Calculated properties

Compound & System & Theory & Remark & log10 of the forward rate constant from the adsorbed state (s⁻¹) at 250 °C \\
\hline
amorphous SiO₂ surface bearing 4.1 OH groups per nm² & reaction PhCOOH → C7H5O2* + H* (by O-H scission, opening one of the surface's Si-O bonds; PhCOOH = benzoic acid), 1.45 nm² cell, gas at 10 Pa & transition-state theory on optB88-vdW//r2SCAN+rVV10 & r2SCAN+rVV10 missed its lab check on sticking probabilities; one patch of a glass that a learned potential made; the slab has a lower form; with estimated vibrations & 1.7 \\